DFT results

Calculations on holes in spinel cadmium thioaluminate with HSE06+SOC yield a Seebeck coefficient at 600 K and a carrier concentration of 1e+18 cm⁻³ of 755 μV/K, a Seebeck coefficient at 600 K and a carrier concentration of 1e+19 cm⁻³ of 557 μV/K, a Seebeck coefficient at 600 K and a carrier concentration of 1e+20 cm⁻³ of 358 μV/K and a Seebeck coefficient at 600 K and a carrier concentration of 1e+21 cm⁻³ of 162 μV/K.